[r2SCAN on HSE06 geometries] Si, native Si interstitial (Si_i), charge -1, spin 1/2, about C2v symmetry, nucleus: Si with 4 Si at 2.35 to 2.36 Å, 6.72 Å from the atom with the most spin, mean of 4 alike (remark: probably depends on the cell's size; sensitive to the k-mesh; rough, as it's sensitive to the k-mesh; the isotropic part lacks core polarization): isotropic ²⁹Si hyperfine coupling a = -6.17 MHz, axial ²⁹Si hyperfine coupling b (A∥ = a + 2b) = -0.29 MHz